First-principles data

monoclinic In3Al2AsSb4 (space group C2), (100) surface, 19.8 Å film; mBEEF; electron affinity: 4.08 eV
CsInBr2 (space group C2/c), (001) surface, 6.7 Å film; HSE06 hybrid DFT; electron affinity: 1.63 eV
tetragonal Ba2HfS2Se2 (space group I4/mmm), (100) surface, 4.9 Å film; r2SCAN meta-GGA; electron affinity: 2.75 eV
monoclinic Mg2ZnTe3 (space group Cc), (010) surface, 13.4 Å film; GGA-PBEsol; electron affinity: 3.54 eV
ZrSnSe4 (space group Cmc21), sheet, 3 layers; HSE06+D3(BJ); electron affinity: 4.01 eV
MnTeMoO6, sheet; optPBE-vdW; electron affinity: 5.04 eV
RbMgBi (space group P4/nmm), (100) surface, 4.9 Å film; DFT-LDA; electron affinity: 2.35 eV
Hf2ZrTiSe8 (space group C2/m), sheet, 3 layers; HSE12s; electron affinity: 5.20 eV
orthorhombic GaAl4P4As (space group Imm2), (100) surface, 7.8 Å film; TASK; electron affinity: 3.80 eV
monoclinic Ag2MnCr2S6 (space group C2/m), (010) surface, 15.4 Å film; HISS; electron affinity: 4.92 eV
monoclinic KAg3Te2 (space group C2/m), (110) surface, 4.3 Å film; PBEsol+D3(BJ); electron affinity: 2.42 eV
Cu2HfSSe2 (space group C2/m), (001) surface, 6.6 Å film; GGA-PBEsol; electron affinity: 3.89 eV